Simulation summary

r2SCAN on HSE06 geometries gives N(O)–Y(Ge) in alpha-quartz GeO2 [#152] (charge 0, spin 1, about C1 symmetry, nucleus: N with 1 Ge at 1.87 Å and 1 Y at 2.56 Å, part of the defect and with the most spin) (remark: in a test radical the isotropic part was over 25% off the all-electron value) an isotropic hyperfine parameter A_iso of ¹⁴N of 43.6 MHz and an axial part b of the ¹⁴N hyperfine interaction (A∥ = a_iso + 2b) of -22.0 MHz.
RPBE//r2SCAN+rVV10 gives the reaction SiH2Cl2(g) → SiH2Cl* + Cl* (dissociative adsorption) at two neighbouring rebonded atoms at a step's foot (bare Si and bare Si) on otherwise H-terminated Si(001)-(2×1) with rebonded SB steps (surface supercell of 4.73 nm²) (remark: not checked against measurements) an adsorption energy before reaction (negative if bound) of 0.18 eV and a reaction energy ΔE, separated reactants → product of -1.94 eV.
ωB97M-V with measured sublimation enthalpies and rev-vdW-DF2's formation energy of the solid predicts that the reaction CoCp(CO)2(g) + 2 SiH3N(CH3)2(g) → CoSi2(s) + CpH(g) + 2 HN(CH3)2(g) + 2 CO(g) + 3/2 H2(g) (remark: this method missed its lab check) has a change in enthalpy on reaction, ΔH, at 298 K of -1.15 eV.
rev-vdW-DF2 gives the band of the O-H stretch of hydrogen-bonded OH bonded to two Al (the higher in wavenumber of 2 such; 2 modes per cell) at the reacting site after the step O-H* + MoOCl4 → O-MoOCl3* + HCl on hydroxylated α-Al2O3(0001), with 15.3 bridging OH per nm² (1.4 nm² cell) (remark: the product may have lower forms) an average length of the bonds undergoing the stretching vibration of 0.975 Å.
DFT-r2SCAN gives interfacial Re at coincident Mo(110)/w-AlN(000-1) (N-terminated) (energetically preferred site, 0.84 nm² of interface per solute atom, 6:5 surface cells matched at 19.5°, mismatch strain of 1.4% and -0.6% taken up by AlN) (remark: an idealized interface, with no sites tried inside the AlN) a r_min(Re–Mo) measured from the solute of 2.69 Å, a Bader charge of the Re solute of -0.78 e and a Voronoi atomic volume of segregated Re of 15.4 Å3.
DD-PBE0 on HSE06 geometries gives N(O)–Si(La) in hexagonal La2O3 (charge +1, spin 1/2, on the O site with 6 La at a mean 2.73 Å, about Cs symmetry, nucleus: La with 6 O at 2.35 to 2.88 Å and 1 N at 2.75 Å, 2.75 Å from the atom with the most spin, mean of 2 alike) (remark: this charge is never the stable one) a site spin magnetisation (Voronoi-cell integration) of -0.003 electrons.
r2SCAN+rVV10 gives a neutral B atom on Ga's site in clean GaAs (111)B substrate with the (2×2) surface structure (surface supercell of 1.66 nm²) (remark: this method missed its lab check) an E_seg (layer 6 → layer 2), negative if favorable of -0.52 eV and an energy change on moving the atom from the sixth to the fourth layer of 0.12 eV.
harmonic transition-state theory on RPBE//rev-vdW-DF2 predicts that *CHC → *C2 + *H on the Al/Ru-terminated RuAl(110) facet has a log10 of the forward rate coefficient in s⁻¹ at 200 °C of 2.0, a log10 of the forward rate coefficient in s⁻¹ at 300 °C of 4.0, a log10 of the forward rate coefficient in s⁻¹ at 400 °C of 5.5 and a log10 of the reverse reaction rate per site in s⁻¹ at unit coverages and 300 °C of 6.4.
ωB97M-V/C-PCM//B3LYP-D4 predicts that the oxidation of the Ge–Si bond in the SiGe cluster model GeH(SiH3)F-SiH3 by HO2⁻ in water (with 3 extra water molecules treated explicitly, 1 mol L⁻¹ etchant, oxidation via a multistep mechanism) (remark: this method missed its lab check; the change with temperature is unreliable; ωB97M-V's barriers for Ge and SiGe are far above those from measured etch rates) has a log₁₀(k_TST/s⁻¹) per bond (80 °C, [etchant] = 1 M) of 7.7.
RPBE at r2SCAN's lattice predicts that Li on Ga's site next to Si on Ga's site in β-Ga2O3 [C2/m] (charge 0, at a 4-fold site of Ga, C1 symmetry, local vibrational mode: the 3rd highest of 3, mainly a stretch of O-Si) (remark: its lab check passed, but had no case like this; may lie within the host's longitudinal optical band) has a mode frequency (harmonic) of 825 cm⁻¹.
DFT-r2SCAN gives an O atom (bonded to 3 Ga; 2.64 Å from the defect) at an O vacancy with one H 3.0 Å away (charge -1; as H on metal; the missing O was bonded to 2 Ga and 1 Zn; the metals nearest to the vacant site are Zn at 1.8 Å, In at 2.0 Å, In at 2.5 Å, Ga at 3.3 Å and Ga at 3.5 Å) in a-In–Ga–Zn–O with cation ratio In:Ga:Zn = 2:3:1 (remark: such values missed their lab check; a learned potential made the glass; metals trap two of the electrons, and in HSE06 such forms are almost never as stable as charge +1; includes a lasting rearrangement of the glass) a C_Q(¹⁷O) of 6.10 MHz and a quadrupolar asymmetry parameter η_Q of 0.28.
r2SCAN+rVV10 gives the reaction Si-O-H* + Zr(NMe2)4 → Si-O-Zr(NMe2)3* + HNMe2 (next cycle's ligand exchange; following O-H* + SiCl4 → O-SiCl3* + HCl and then O-SiCl3* + H2O → O-SiCl2(OH)* + HCl and then O-SiCl2(OH)* + H2O → O-SiCl(OH)2* + HCl and then O-SiCl(OH)2* + H2O → O-Si(OH)3* + HCl; the grafted Si is bonded to one O of the surface) on α-cristobalite SiO2(101) at a hydroxyl coverage of 4.9 nm⁻² (one OH per silanol Si) (simulation cell of area 1.63 nm²) a product bond length r(Zr–O) for the newly formed bond of 2.01 Å.
HSE06 ΔSCF on r2SCAN+rVV10 geometries gives a surface Al atom (bonded to 3 N, and to O of the adsorbate; 1.9 Å below the adsorbate-free surface's top heavy atom; one of 2 alike) beside intact adsorbed acetic acid on AlN(0001) slab with three F adatoms per four first-layer Al atoms (at a coverage of 1.00/nm²) (remark: its lab check passed, but had no case like this; the slab has an unscreened polarization field; the slab's own field lowers the top's lines by roughly 0.55 eV against the substrate's; its calibration, in a metal, may not carry over; a bond of the surface opens) an E_B(Al 2p3/2) (adsorbate-free surface E_vac = 0, calibrated to one experimental line) of 80.50 eV.
LAK on r2SCAN geometries gives an O atom (bonded to 1 In and 2 Ga; 2.62 Å from the defect) at an O vacancy (charge 0; the missing O was bonded to 3 Ga; nearest metals Ga at 1.5 Å, Ga at 1.5 Å, Ga at 2.4 Å, Ga at 3.0 Å and Ga at 3.0 Å) in non-crystalline In-Ga oxide of metal composition In:Ga = 1:2 (remark: such values missed their lab check; a learned potential made the glass) a C_Q(¹⁷O) of 4.29 MHz.
rev-vdW-DF2 gives Nb on Mo's site beside O on Te's site in free-standing monolayer 2H-MoTe2 (remark: not checked against measurements) a formation energy when neutral (from bcc Nb, O2 gas, bcc Mo and solid Te) of -2.69 eV.
ωB97M-V/C-PCM//B3LYP-D4 gives H3PO4-mediated hydrolytic rupture of the Si-H bond in Si(OSiH3)(SiH3)2-H (aq), a cluster model of the native oxide on Si (associative pathway, 3 additional explicit waters, etchant concentration 1 mol/L) (remark: this method missed its lab check; in ωB97M-V/SMD it lies below a neighboring minimum, so is no barrier from that side) a Gibbs free energy of TS2 (2 H transfers) relative to the separated reactants at 25 °C of 93.4 kJ/mol.
HSE06 on r2SCAN+rVV10 geometries predicts that the polar Pca2₁ phase of HfO2 with 6.25 cat.% Y and compensating vacancies on 1.56% of O sites (ε = -3% (biaxial), (001) film, Hf30Y2O63 SQS supercell, uniform P reversal along the tetragonal-mediated path) (remark: not checked against measurements) has a polarization switching barrier of 61.2 meV per formula unit.
DFT-r2SCAN gives an In atom (bonded to 6 O; 3.11 Å from the defect) at interstitial H (charge -1; as a hydroxyl; nearest metals In at 2.3 Å, In at 2.6 Å, In at 2.7 Å, In at 2.9 Å and In at 3.0 Å) in In2O3 with an amorphous structure (remark: not checked against measurements; a learned potential made the glass; metals trap two of the electrons, and in HSE06 such forms are almost never as stable as charge +1; includes a lasting rearrangement of the glass; without the cell's charged background, about 0.2 eV higher per unit of positive charge; with the core hole its sign may differ) an initial-state In 1s core-level shift (CLS) from the mean In binding energy in the defect-free film of 0.26 eV and an initial-state In 1s core-level binding energy shift relative to the same atom in the defect-free structure of 0.18 eV.
LC-ωPBE-D3(BJ)/SMD//B3LYP-D4 predicts that Ta–O bond cleavage in TaO(OH)2-OTaO(OH)2 (a cluster model of Ta2O5) by F⁻ in aqueous solution (plus 6 explicit H2O, etchant conc. 1 M, route beginning with attachment of the incoming group to the metal) (remark: this method missed its lab check; the metal has fewer neighbors than in many solids, so may react far more easily than its film; the metal may hold too few waters; ωB97M-V's barriers on metals are below measured ones; forms with a further bridge, which can be much lower, were left out) has an overall free-energy barrier ΔG‡ (25 °C, largest climb from the reactants or any earlier minimum) of 56.0 kJ/mol and a log₁₀(k_TST/s⁻¹) per bond (25 °C, [etchant] = 1 M) of 3.0.
PBEsol at r2SCAN's lattice gives N(P)–Zn(Ga) in GaP (charge state -1, C_3v symmetry) a N–Ga separation averaged over 3 neighbours of the defect's nitrogen atom (64-site supercell, single-k-point sampling) of 2.014 Å.
CCSD(T) with measured sublimation enthalpies and rev-vdW-DF2's formation energy of the solid gives the reaction Ti(N(CH3)2)4(g) + SiH4(g) → TiSi(s) + 4 CH3NCH2(g) + 4 H2(g) a change in enthalpy on reaction, ΔH, at 298 K of 4.13 eV.
r2SCAN+rVV10 gives a shorted capacitor of polar (Pca21) Hf0.5Zr0.5O2 (001) between W(110) electrodes (8 cation planes thick, ordered alloy, bcc W strained to fit the film, abrupt single-domain model, polarization counted from cubic fluorite, polarized from bottom to top, with one added O atom between cation planes 5 and 6 from the bottom, one per 79 Å², neutral cell, planes counted from the interface that the polarization points away from) (remark: not checked against measurements) a N(E_F) in cation plane 1 of 0.097 per eV per cation, a N(E_F) in cation plane 2 of 0.0046 per eV per cation, a N(E_F) in cation plane 3 of 0.00023 per eV per cation, a N(E_F) in cation plane 4 of 1.8e-05 per eV per cation, a N(E_F) in cation plane 5 of 5.2e-05 per eV per cation and a N(E_F) in cation plane 6 of 0.00066 per eV per cation.
DD-PBE0 gives an O vacancy holding one H in amorphous Sn-Zn oxide (Sn:Zn = 2:1) (mean over sites) (remark: a learned potential made the glass; not checked against measurements; leaves out levels buried in the valence band, so may be too shallow; some of its traps are shallow in r2SCAN, and may ionise in a larger cell) an occupied KS defect level relative to the CBM, charge state -1 of -1.53 eV.
BEEF-vdW on rescaled rev-vdW-DF2 geometries gives inward F diffusion at the RuSi(110) surface (CsCl structure, Ru/Si termination) (fluorine coverage 1.4 nm⁻², from the most favorable site on the surface to the most favorable one at most 2.15 Å beneath it) (remark: not checked against measurements; the shallow and deep sites lie at nearly one depth; the saddle leads to a state with a displaced host atom) an overall ΔE‡ (no ZPE correction) of 5.31 eV.